First-principles data

Q: What does GFN1-xTB (tight binding) give for anatase TiO2 [I41/amd] (-3% biaxial strain in the (100) plane)?
A: The directional harmonic mean hole mass ⟨1/m_h*⟩⁻¹ is 0.936 m_0, the ΔE vs. the undeformed cell is 9.041 meV/atom and the direction-averaged in-plane stress σ_ip (positive for tension) is -5.580 GPa.
Experiment gives unstrained TiO2 (anatase, I41/amd) a hole mass of 0.8 m_e (298 K).